An O atom (neighbours Zn at 1.97 Å (which has 3 O), Zn at 2.03 Å (4 O), In at 2.17 Å (5 O), In at 2.43 Å (4 O); 3.01 Å from the defect) at an O vacancy (charge +1; the missing O was bonded to 1 In and 2 Zn; nearest metals Zn at 1.9 Å, In at 2.0 Å, Zn at 2.4 Å, Zn at 2.8 Å and In at 3.4 Å) in amorphous 1:1:2 indium-gallium-zinc oxide was studied in LAK on r2SCAN geometries (remark: a learned potential made the glass; this form is never the stable one in HSE06), where its s-orbital spin population in the atom's PAW sphere equals 0.008 electrons and its np↑ − np↓ within the atomic PAW sphere equals 0.066 electrons. A Zn atom (neighbours O at 1.86, 1.92 and 1.97 Å; nearest metal Zn at 2.84 Å; 1.97 Å from the defect) at an O vacancy (charge +1; the missing O was bonded to 1 Ga and 3 Zn; nearest metals Zn at 1.9 Å, Zn at 2.0 Å, Zn at 2.1 Å, Ga at 2.1 Å and Ga at 3.2 Å) in amorphous ternary oxide containing gallium and zinc in a mole ratio of 1 to 1 was studied in LAK on r2SCAN geometries (remark: a learned potential made the glass; this form is never the stable one in HSE06), where its s-orbital spin population in the atom's PAW sphere equals 0.007 electrons, its np↑ − np↓ within the atomic PAW sphere equals 0.015 electrons and its d contribution to the atomic spin moment inside the PAW sphere equals 0.011 electrons. A Ga atom (neighbours O at 1.86, 1.88, 1.93 and 1.97 Å; nearest metal Ga at 2.77 Å; 2.04 Å from the defect) at an O vacancy (charge +1; the missing O was bonded to 2 Ga and 2 Zn; nearest metals Ga at 1.8 Å, Ga at 2.0 Å, Zn at 2.5 Å, Zn at 2.5 Å and Zn at 2.8 Å) in amorphous ternary oxide containing gallium and zinc in a mole ratio of 2 to 1 was studied in HSE06 on r2SCAN geometries (remark: a learned potential made the glass; this form is never the stable one in HSE06), where its s-orbital spin population in the atom's PAW sphere equals 0.036 electrons, its np↑ − np↓ within the atomic PAW sphere equals 0.038 electrons and its d contribution to the atomic spin moment inside the PAW sphere equals 0.013 electrons. A Zn atom (neighbours O at 1.86 and 1.89 Å; nearest metal Zn at 2.65 Å; 2.22 Å from the defect) with the most spin in its sphere at an O vacancy holding one H (charge 0; as H on metal; the missing O was bonded to 1 In and 3 Zn; nearest metals Zn at 2.0 Å, Zn at 2.2 Å, Zn at 2.3 Å, In at 2.4 Å and Zn at 2.7 Å) in amorphous ternary oxide containing indium and zinc in a mole ratio of 1 to 2 was studied in r2SCAN meta-GGA (remark: a learned potential made the glass; it may ionize in a larger cell; this form is never the stable one in HSE06), where its s-orbital spin population in the atom's PAW sphere equals 0.062 electrons, its np↑ − np↓ within the atomic PAW sphere equals 0.059 electrons and its d contribution to the atomic spin moment inside the PAW sphere equals 0.018 electrons. An O atom (neighbours Ga at 1.84 Å (which has 3 O), Zn at 2.03 Å (4 O), Zn at 2.11 Å (4 O), In at 2.32 Å (5 O); 2.86 Å from the defect) at an O vacancy (charge +1; the missing O was bonded to 2 In, 1 Ga and 1 Zn; nearest metals Ga at 2.1 Å, In at 2.2 Å, In at 2.5 Å, Zn at 2.5 Å and In at 3.5 Å) in amorphous 5:1:3 indium-gallium-zinc oxide was studied in r2SCAN meta-GGA (remark: a learned potential made the glass; the structure isn't a minimum in HSE06; it may ionize in a larger cell; this form is never the stable one in HSE06), where its s-orbital spin population in the atom's PAW sphere equals 0.007 electrons and its np↑ − np↓ within the atomic PAW sphere equals 0.050 electrons. An O atom (neighbours Zn at 1.98 Å (which has 4 O), Zn at 2.03 Å (5 O), In at 2.21 Å (6 O), In at 2.30 Å (5 O); 2.4 Å from the defect) at interstitial H (charge 0; as H on metal; nearest metals Zn at 1.7 Å, In at 2.3 Å, Zn at 2.4 Å, Zn at 2.6 Å and In at 3.2 Å) in amorphous In-Zn oxide (In:Zn = 2:1) was studied in HSE06 on r2SCAN geometries (remark: a learned potential made the glass; the structure isn't a minimum in HSE06; this form is never the stable one in HSE06), where its s-orbital spin population in the atom's PAW sphere equals 0.004 electrons and its np↑ − np↓ within the atomic PAW sphere equals 0.082 electrons. Within r2SCAN meta-GGA, a Ga atom (neighbours O at 1.84, 1.85 and 1.87 Å; nearest metal Ga at 3.07 Å; 1.89 Å from the defect) with the most spin in its sphere at an O vacancy (charge +1; the missing O was bonded to 2 In and 2 Ga; nearest metals Ga at 1.8 Å, Ga at 1.9 Å, In at 2.6 Å, In at 2.9 Å and Ga at 3.4 Å) in amorphous In-Ga oxide (In:Ga = 2:1) (remark: a learned potential made the glass; this form is never the stable one in HSE06) is found to have a s-orbital spin population in the atom's PAW sphere of 0.084 electrons, a np↑ − np↓ within the atomic PAW sphere of 0.099 electrons and a d contribution to the atomic spin moment inside the PAW sphere of 0.010 electrons. Within HSE06 on r2SCAN geometries, a Ga atom (neighbours O at 1.88, 1.91 and 1.97 Å; nearest metal Ga at 2.81 Å; 1.73 Å from the defect) with the most spin in its sphere at an O vacancy (charge +1; the missing O was bonded to 3 Ga; nearest metals Ga at 1.7 Å, Ga at 2.3 Å, Ga at 3.1 Å, Ga at 3.3 Å and Ga at 3.6 Å) in amorphous Ga₂O₃ (remark: a learned potential made the glass; this form is never the stable one in HSE06) is found to have a s-orbital spin population in the atom's PAW sphere of 0.215 electrons, a np↑ − np↓ within the atomic PAW sphere of 0.142 electrons and a d contribution to the atomic spin moment inside the PAW sphere of -0.001 electrons. An In atom (neighbours O at 2.07, 2.08, 2.15, 2.18 and 2.25 Å; nearest metal Zn at 2.97 Å; 4.83 Å from the defect) at an O vacancy (charge +1; the missing O was bonded to 1 In and 2 Zn; nearest metals Zn at 1.6 Å, In at 2.0 Å, Zn at 2.5 Å, Zn at 3.3 Å and Zn at 3.4 Å) in amorphous 2:1:3 indium-gallium-zinc oxide was studied in LAK on r2SCAN geometries (remark: a learned potential made the glass; the structure isn't a minimum in HSE06; it may ionize in a larger cell; this form is never the stable one in HSE06), where its s-orbital spin population in the atom's PAW sphere equals 0.003 electrons, its np↑ − np↓ within the atomic PAW sphere equals 0.001 electrons and its d contribution to the atomic spin moment inside the PAW sphere equals 0.000 electrons. An O atom (neighbours Zn at 1.98 Å (which has 4 O), In at 2.05 Å (5 O), In at 2.05 Å (2 O); 3.23 Å from the defect) at an O vacancy holding one H (charge 0; as H on metal; the missing O was bonded to 2 In and 1 Ga; nearest metals Ga at 1.8 Å, In at 2.0 Å, In at 3.0 Å, Zn at 3.1 Å and In at 3.8 Å) in low-density a-InGaZnO₄ model with ρ = 4.75 g·cm⁻³ was studied in r2SCAN meta-GGA (remark: a learned potential made the glass; this form is never the stable one in HSE06), where its s-orbital spin population in the atom's PAW sphere equals 0.006 electrons and its np↑ − np↓ within the atomic PAW sphere equals 0.101 electrons. Within LAK on r2SCAN geometries, an O atom (neighbours Zn at 2.05 Å (which has 4 O), Zn at 2.06 Å (4 O), In at 2.22 Å (5 O), In at 2.28 Å (5 O); H at 2.14 Å; 2.14 Å from the defect) at interstitial H (charge 0; as H on metal; nearest metals Zn at 1.8 Å, Zn at 1.9 Å, In at 2.1 Å, Zn at 2.1 Å and In at 3.2 Å) in amorphous In-Ga-Zn oxide (In:Ga:Zn = 5:1:6) (remark: a learned potential made the glass; the structure isn't a minimum in HSE06; this form is never the stable one in HSE06) is found to have a s-orbital spin population in the atom's PAW sphere of 0.007 electrons and a np↑ − np↓ within the atomic PAW sphere of 0.164 electrons. An In atom (neighbours O at 2.08, 2.10, 2.17, 2.18 and 2.29 Å; nearest metal In at 3.20 Å; 2.25 Å from the defect) at an O vacancy (charge +1; the missing O was bonded to 3 In and 1 Ga; nearest metals Ga at 1.8 Å, In at 2.3 Å, In at 2.6 Å, In at 2.7 Å and In at 3.7 Å) in amorphous 3:2:1 indium-gallium-zinc oxide was studied in HSE06 on r2SCAN geometries (remark: a learned potential made the glass; this form is never the stable one in HSE06), where its s-orbital spin population in the atom's PAW sphere equals 0.021 electrons, its np↑ − np↓ within the atomic PAW sphere equals 0.015 electrons and its d contribution to the atomic spin moment inside the PAW sphere equals 0.006 electrons. Within LAK on r2SCAN geometries, an O atom (neighbours Ga at 1.84 Å (which has 4 O), In at 2.06 Å (4 O), In at 2.27 Å (6 O); H at 2.05 Å; 2.05 Å from the defect) at interstitial H (charge 0; as H on metal; nearest metals In at 1.9 Å, Ga at 2.3 Å, In at 2.5 Å, Ga at 2.9 Å and In at 3.1 Å) in amorphous In-Ga oxide (In:Ga = 1:1) (remark: a learned potential made the glass; the structure isn't a minimum in HSE06; this form is never the stable one in HSE06) is found to have a s-orbital spin population in the atom's PAW sphere of 0.005 electrons and a np↑ − np↓ within the atomic PAW sphere of 0.143 electrons. Within HSE06 on r2SCAN geometries, a Ga atom (neighbours O at 1.85, 1.86, 1.90 and 1.92 Å; H at 2.06 Å; nearest metal Ga at 3.00 Å; 2.06 Å from the defect) at an O vacancy holding two H (charge +1; as two H on metals; the missing O was bonded to 1 In and 3 Ga; nearest metals Ga at 2.1 Å, Ga at 2.3 Å, In at 2.3 Å, Ga at 2.9 Å and In at 3.6 Å) in amorphous ternary oxide containing indium and gallium in a mole ratio of 1 to 5 (remark: a learned potential made the glass; the structure isn't a minimum in HSE06; this form is never the stable one in HSE06) is found to have a s-orbital spin population in the atom's PAW sphere of -0.006 electrons, a np↑ − np↓ within the atomic PAW sphere of 0.004 electrons and a d contribution to the atomic spin moment inside the PAW sphere of 0.016 electrons. Within LAK on r2SCAN geometries, an O atom (neighbours In at 2.12 Å (which has 5 O), In at 2.14 Å (5 O), Zn at 2.14 Å (5 O), In at 2.23 Å (6 O); 3.18 Å from the defect) at an O vacancy (charge +1; the missing O was bonded to 1 In, 2 Ga and 1 Zn; nearest metals Ga at 1.8 Å, In at 1.9 Å, Ga at 2.5 Å, Zn at 2.6 Å and Ga at 3.8 Å) in amorphous In-Ga-Zn oxide (In:Ga:Zn = 1:2:1) (remark: a learned potential made the glass; this form is never the stable one in HSE06) is found to have a s-orbital spin population in the atom's PAW sphere of 0.003 electrons and a np↑ − np↓ within the atomic PAW sphere of 0.051 electrons. An In atom (neighbours O at 2.05, 2.10, 2.13, 2.18 and 2.18 Å; nearest metal Zn at 3.05 Å; 4.47 Å from the defect) at an O vacancy (charge +1; the missing O was bonded to 1 In and 2 Ga; nearest metals In at 1.4 Å, Ga at 1.8 Å, Ga at 3.2 Å, Ga at 3.3 Å and Ga at 3.4 Å) in amorphous In-Ga-Zn oxide (In:Ga:Zn = 1:4:1) was studied in HSE06 on r2SCAN geometries (remark: a learned potential made the glass; this form is never the stable one in HSE06), where its s-orbital spin population in the atom's PAW sphere equals 0.001 electrons, its np↑ − np↓ within the atomic PAW sphere equals 0.002 electrons and its d contribution to the atomic spin moment inside the PAW sphere equals 0.001 electrons. Within HSE06 on r2SCAN geometries, an O atom (neighbours Ga at 1.92 Å (which has 4 O), Zn at 1.96 Å (4 O), In at 2.09 Å (5 O); 1.95 Å from the defect) at an O vacancy (charge +1; the missing O was bonded to 1 In, 2 Ga and 1 Zn; nearest metals Ga at 1.7 Å, Zn at 1.9 Å, In at 2.5 Å, Ga at 2.7 Å and Ga at 3.0 Å) in amorphous 1:3:6 indium-gallium-zinc oxide (remark: a learned potential made the glass; it may ionize in a larger cell; this form is never the stable one in HSE06) is found to have a s-orbital spin population in the atom's PAW sphere of 0.013 electrons and a np↑ − np↓ within the atomic PAW sphere of 0.031 electrons. Within r2SCAN meta-GGA, a Ga atom (neighbours O at 1.80, 1.82, 1.85 and 1.89 Å; nearest metal Zn at 2.84 Å; 2.59 Å from the defect) at interstitial H (charge 0; as H on metal; nearest metals Zn at 1.9 Å, In at 2.0 Å, Ga at 2.6 Å, In at 2.9 Å and Zn at 3.0 Å) in amorphous In-Ga-Zn oxide (In:Ga:Zn = 3:1:2) (remark: a learned potential made the glass; the structure isn't a minimum in HSE06; this form is never the stable one in HSE06) is found to have a s-orbital spin population in the atom's PAW sphere of -0.002 electrons, a np↑ − np↓ within the atomic PAW sphere of -0.003 electrons and a d contribution to the atomic spin moment inside the PAW sphere of 0.000 electrons. An In atom (neighbours O at 2.06, 2.10, 2.18, 2.23, 2.32 and 2.33 Å; nearest metal Ga at 2.98 Å; 5.95 Å from the defect) at an O vacancy (charge +1; the missing O was bonded to 4 Ga; nearest metals Ga at 1.9 Å, Ga at 2.3 Å, Ga at 2.3 Å, Ga at 2.4 Å and Ga at 3.2 Å) in amorphous ternary oxide containing indium and gallium in a mole ratio of 1 to 2 was studied in LAK on r2SCAN geometries (remark: a learned potential made the glass; this form is never the stable one in HSE06), where its s-orbital spin population in the atom's PAW sphere equals 0.001 electrons, its np↑ − np↓ within the atomic PAW sphere equals 0.002 electrons and its d contribution to the atomic spin moment inside the PAW sphere equals 0.001 electrons. An In atom (neighbours O at 2.06, 2.09, 2.11, 2.11 and 2.29 Å; nearest metal Zn at 3.10 Å; 2.42 Å from the defect) at an O vacancy (charge +1; the missing O was bonded to 3 In; nearest metals In at 2.2 Å, In at 2.2 Å, In at 2.4 Å, Zn at 3.2 Å and Zn at 3.4 Å) in amorphous ternary oxide containing indium and zinc in a mole ratio of 1 to 1 was studied in LAK on r2SCAN geometries (remark: a learned potential made the glass; it may ionize in a larger cell; this form is never the stable one in HSE06), where its s-orbital spin population in the atom's PAW sphere equals 0.004 electrons, its np↑ − np↓ within the atomic PAW sphere equals 0.002 electrons and its d contribution to the atomic spin moment inside the PAW sphere equals 0.003 electrons. Within r2SCAN meta-GGA, a Zn atom (neighbours O at 1.93, 1.98, 1.98 and 1.99 Å; nearest metal Zn at 2.89 Å; 4.16 Å from the defect) at interstitial H (charge 0; as H on metal; nearest metals Zn at 1.7 Å, Zn at 1.8 Å, Zn at 3.1 Å, Zn at 3.3 Å and Ga at 3.3 Å) in amorphous Ga-Zn oxide (Ga:Zn = 1:5) (remark: a learned potential made the glass; the structure isn't a minimum in HSE06; this form is never the stable one in HSE06) is found to have a s-orbital spin population in the atom's PAW sphere of -0.004 electrons, a np↑ − np↓ within the atomic PAW sphere of 0.001 electrons and a d contribution to the atomic spin moment inside the PAW sphere of 0.018 electrons. Within LAK on r2SCAN geometries, a Ga atom (neighbours O at 1.80, 1.80 and 1.81 Å; nearest metal Zn at 2.99 Å; 1.82 Å from the defect) at an O vacancy (charge +1; the missing O was bonded to 2 In, 1 Ga and 1 Zn; nearest metals In at 1.7 Å, Ga at 1.8 Å, Zn at 2.6 Å, In at 2.6 Å and Ga at 3.7 Å) in amorphous 1:3:2 indium-gallium-zinc oxide (remark: a learned potential made the glass; this form is never the stable one in HSE06) is found to have a s-orbital spin population in the atom's PAW sphere of 0.010 electrons, a np↑ − np↓ within the atomic PAW sphere of 0.036 electrons and a d contribution to the atomic spin moment inside the PAW sphere of 0.015 electrons. Within HSE06 on r2SCAN geometries, an In atom (neighbours O at 2.11, 2.14, 2.15 and 2.30 Å; nearest metal Ga at 2.97 Å; 1.7 Å from the defect) with the most spin in its sphere at an O vacancy (charge +1; the missing O was bonded to 2 In and 1 Ga; nearest metals In at 1.7 Å, In at 2.1 Å, Ga at 2.1 Å, Ga at 3.2 Å and Zn at 3.4 Å) in amorphous In-Ga-Zn oxide (In:Ga:Zn = 2:1:2) (remark: a learned potential made the glass; it may ionize in a larger cell; this form is never the stable one in HSE06) is found to have a s-orbital spin population in the atom's PAW sphere of 0.095 electrons, a np↑ − np↓ within the atomic PAW sphere of 0.058 electrons and a d contribution to the atomic spin moment inside the PAW sphere of 0.010 electrons. A Ga atom (neighbours O at 1.83, 1.88, 1.89 and 2.28 Å; nearest metal Zn at 2.83 Å; 1.8 Å from the defect) at an O vacancy (charge +1; the missing O was bonded to 1 In and 2 Ga; nearest metals Ga at 1.8 Å, In at 1.9 Å, Ga at 2.9 Å, In at 3.0 Å and Zn at 3.3 Å) in amorphous In-Ga-Zn oxide (In:Ga:Zn = 4:2:3) was studied in HSE06 on r2SCAN geometries (remark: a learned potential made the glass; this form is never the stable one in HSE06), where its s-orbital spin population in the atom's PAW sphere equals 0.034 electrons, its np↑ − np↓ within the atomic PAW sphere equals 0.063 electrons and its d contribution to the atomic spin moment inside the PAW sphere equals 0.014 electrons.